With r2SCAN+rVV10, we obtain for the chalcopyrite ZnGeSb2(213) surface (I-42d) (remark: may be polar) a surface energy of 0.77 J/m2.
Calculations on ordered IrAs0.5P1.5 (P21) with r2SCAN+rVV10 yield a volume of 15.7 Å³/atom.